Computed values

- Co3Ni2Si10 (C2/m): PET-OMat-S (machine-learned potential) heat of formation -0.4 eV/atom
- LiBiI₄ (Imma, #74): PET-MAD-S 1.6+D3(BJ) (machine-learned potential) heat of formation -1.1 eV/atom
- WS₃ (P4/ncc, #130): rev-vdW-DF2 heat of formation -0.4 eV/atom
- Sr4Pd8As4BiSbP2 (I4mm): MS2 (remark: doubtful: it includes the strain energy of another functional's geometry) heat of formation -0.7 eV/atom